Computed values

the (11$\bar{2}$0) C2 Ta1 Zr1 surface in #166 (8.0 Å thick film) was studied in PBEsol, where its avg. NN distance r$_{NN}$ equals 2.165 Å, its slab thickness d between the centres of the outermost atoms equals 6.338 Å and its minimum atomic pair distance r$_{min}$ equals 2.063 Å.